DFT results

crystal	space group	system	theory	remark	result
InGaAlN3	P3m1, #156	under uniaxial strain of +1.2% in the [11-20] direction	HSE06@PBE	-	computed Eg 1.84 eV
ordered W0.25Mo0.75O3	-	two-dimensional structure, in-plane uniaxial ε = +2%, ⊥ shortest lattice translation, other dimensions kept constant	HSEsol	doubtful	CBM depth below vacuum 8.03 eV